Simulation summary

Ba2PdAuP2 (P-6m2) | r2SCAN+rVV10 | imaginary part of the interband dielectric function at 0.5 eV 1.2 | imaginary part of the interband dielectric function at 0.75 eV 15 | imaginary part of the interband dielectric function at 1 eV 20 | imaginary part of the interband dielectric function at 1.25 eV 9.0 | imaginary part of the interband dielectric function at 1.5 eV 4.7 | imaginary part of the interband dielectric function at 2 eV 8.5
SrHfZn4 (P6/mmm) | r2SCAN meta-GGA | imaginary part of the interband dielectric function at 3 eV 11 | imaginary part of the interband dielectric function at 5 eV 5.7
monoclinic PtTe2Br (C2/m) | r2SCAN+rVV10 | imaginary part of the interband dielectric function at 0.5 eV 16 | imaginary part of the interband dielectric function at 0.75 eV 17 | imaginary part of the interband dielectric function at 1 eV 10 | imaginary part of the interband dielectric function at 1.25 eV 13 | imaginary part of the interband dielectric function at 1.5 eV 16 | imaginary part of the interband dielectric function at 2 eV 17
monoclinic AgPdTe4 (P2/m) | r2SCAN+rVV10 | imaginary part of the interband dielectric function at 0.5 eV 84 | imaginary part of the interband dielectric function at 0.75 eV 80 | imaginary part of the interband dielectric function at 1 eV 55 | imaginary part of the interband dielectric function at 1.25 eV 38 | imaginary part of the interband dielectric function at 1.5 eV 30 | imaginary part of the interband dielectric function at 2 eV 19
cubic MgAg2Au (F-43m) | r2SCAN meta-GGA | imaginary part of the interband dielectric function at 3 eV 4.1 | imaginary part of the interband dielectric function at 5 eV 4.3
tetragonal HfV2 (I4/mmm) | r2SCAN meta-GGA | imaginary part of the interband dielectric function at 3 eV 16 | imaginary part of the interband dielectric function at 5 eV 9.8
orthorhombic cobalt digermanide (Pnnm) | r2SCAN meta-GGA | imaginary part of the interband dielectric function at 3 eV 23 | imaginary part of the interband dielectric function at 5 eV 12
tetragonal Y2Pd4AlSi3 (P-4m2) | r2SCAN meta-GGA | imaginary part of the interband dielectric function at 3 eV 7.2 | imaginary part of the interband dielectric function at 5 eV 7.9
orthorhombic CaAu5Al2 (Immm) | r2SCAN meta-GGA | imaginary part of the interband dielectric function at 0.5 eV 75 | imaginary part of the interband dielectric function at 0.75 eV 61 | imaginary part of the interband dielectric function at 1 eV 49 | imaginary part of the interband dielectric function at 1.25 eV 36 | imaginary part of the interband dielectric function at 1.5 eV 25 | imaginary part of the interband dielectric function at 2 eV 16
monoclinic Pd5Sb2Se2 (C2/m) | r2SCAN meta-GGA | imaginary part of the interband dielectric function at 0.5 eV 72 | imaginary part of the interband dielectric function at 0.75 eV 71 | imaginary part of the interband dielectric function at 1 eV 48 | imaginary part of the interband dielectric function at 1.25 eV 39 | imaginary part of the interband dielectric function at 1.5 eV 31 | imaginary part of the interband dielectric function at 2 eV 17
orthorhombic CuIn2 (Fddd) | r2SCAN meta-GGA | imaginary part of the interband dielectric function at 3 eV 8.4 | imaginary part of the interband dielectric function at 5 eV 3.1
orthorhombic PrRe4Si2 (Cmmm) | r2SCAN meta-GGA | imaginary part of the interband dielectric function at 0.5 eV 24 | imaginary part of the interband dielectric function at 0.75 eV 32 | imaginary part of the interband dielectric function at 1 eV 22 | imaginary part of the interband dielectric function at 1.25 eV 14 | imaginary part of the interband dielectric function at 1.5 eV 16 | imaginary part of the interband dielectric function at 2 eV 12
monoclinic Ca3Ag2In4 (C2/m) | r2SCAN meta-GGA | imaginary part of the interband dielectric function at 0.5 eV 43 | imaginary part of the interband dielectric function at 0.75 eV 26 | imaginary part of the interband dielectric function at 1 eV 18 | imaginary part of the interband dielectric function at 1.25 eV 27 | imaginary part of the interband dielectric function at 1.5 eV 31 | imaginary part of the interband dielectric function at 2 eV 22
rhombohedral PdPtTe3 (R-3m) | r2SCAN+rVV10 | imaginary part of the interband dielectric function at 0.5 eV 57 | imaginary part of the interband dielectric function at 0.75 eV 66 | imaginary part of the interband dielectric function at 1 eV 63 | imaginary part of the interband dielectric function at 1.25 eV 44 | imaginary part of the interband dielectric function at 1.5 eV 33 | imaginary part of the interband dielectric function at 2 eV 23
hexagonal BaZnGe (P63/mmc) | r2SCAN meta-GGA | imaginary part of the interband dielectric function at 0.5 eV 12 | imaginary part of the interband dielectric function at 0.75 eV 8.9 | imaginary part of the interband dielectric function at 1 eV 6.2 | imaginary part of the interband dielectric function at 1.25 eV 17 | imaginary part of the interband dielectric function at 1.5 eV 22 | imaginary part of the interband dielectric function at 2 eV 14
monoclinic La3Sc7Pt4 (C2/m) | r2SCAN meta-GGA | imaginary part of the interband dielectric function at 3 eV 7.6 | imaginary part of the interband dielectric function at 5 eV 9.7
hexagonal Mg3PtGa3Si2 (P-62m) | r2SCAN meta-GGA | imaginary part of the interband dielectric function at 3 eV 31 | imaginary part of the interband dielectric function at 5 eV 7.1
orthorhombic HfZr5In6 (Immm) | r2SCAN meta-GGA | imaginary part of the interband dielectric function at 3 eV 16 | imaginary part of the interband dielectric function at 5 eV 13
orthorhombic Mg8NiPt2 (Immm) | r2SCAN meta-GGA | imaginary part of the interband dielectric function at 3 eV 9.1 | imaginary part of the interband dielectric function at 5 eV 3.1
orthorhombic BaRhGa4 (Pmma) | r2SCAN meta-GGA | imaginary part of the interband dielectric function at 0.5 eV 38 | imaginary part of the interband dielectric function at 0.75 eV 31 | imaginary part of the interband dielectric function at 1 eV 28 | imaginary part of the interband dielectric function at 1.25 eV 25 | imaginary part of the interband dielectric function at 1.5 eV 19 | imaginary part of the interband dielectric function at 2 eV 18
Ni6SnSb (P4/mmm) | r2SCAN meta-GGA | imaginary part of the interband dielectric function at 0.5 eV 20 | imaginary part of the interband dielectric function at 0.75 eV 35 | imaginary part of the interband dielectric function at 1 eV 68 | imaginary part of the interband dielectric function at 1.25 eV 59 | imaginary part of the interband dielectric function at 1.5 eV 44 | imaginary part of the interband dielectric function at 2 eV 18
Y5Cu4In (P4/mmm) | r2SCAN meta-GGA | imaginary part of the interband dielectric function at 3 eV 11 | imaginary part of the interband dielectric function at 5 eV 7.7
PtCu4Au (Immm) | r2SCAN meta-GGA | imaginary part of the interband dielectric function at 3 eV 9.7 | imaginary part of the interband dielectric function at 5 eV 4.5
orthorhombic Th2B2C3 (Pnnm) | r2SCAN meta-GGA | imaginary part of the interband dielectric function at 0.5 eV 30 | imaginary part of the interband dielectric function at 0.75 eV 30 | imaginary part of the interband dielectric function at 1 eV 10 | imaginary part of the interband dielectric function at 1.25 eV 7.0 | imaginary part of the interband dielectric function at 1.5 eV 8.4 | imaginary part of the interband dielectric function at 2 eV 10